Formula & Symmetry & Theory & Result & experiment \\
\hline
Hf3ReS8 & P-6m2 & PBE+D3(BJ) & ρ 6.647 g/cm³; avg. NN distance rNN 2.512 angstrom; unit cell dimension a 3.436 angstrom; lattice parameter c 23.90 angstrom; average Hf-site bond length (6 nearest neighbors) 2.541 angstrom & - \\
Na2SrSiS4 & P-421m, #113 & r2SCAN & ρ 2.181 g/cm³; avg. NN distance rNN 2.387 angstrom; unit cell dimension a 6.855 angstrom; lattice parameter c 9.393 angstrom & Na2SrSiS4 (trigonal, R3c): density = 2.638 g/cm³ (calculated from lattice parameters) \\